Calculated properties

When an O atom (bonded to 2 Ga and 1 Zn; 3.67 Å from the defect) at an O vacancy holding one H (charge -1; as H on metal; the missing O was bonded to 2 Ga and 2 Zn; nearest metals Zn at 2.0 Å, Ga at 2.0 Å, Zn at 2.0 Å, Ga at 2.4 Å and Zn at 3.3 Å) in InGaZnO4 in the amorphous phase is calculated with DFT (r2SCAN) (remark: not checked against measurements; a learned potential made the glass; metals trap two of the electrons, and in HSE06 such forms are almost never as stable as charge +1; without the cell's charged background, about 0.2 eV higher per unit of positive charge; with the core hole its sign may differ), the O 1s binding energy shift in the initial-state approximation, relative to the O mean in the pristine film is 0.16 eV and the defect-induced initial-state shift in the O 1s binding energy of the same atom is -0.21 eV.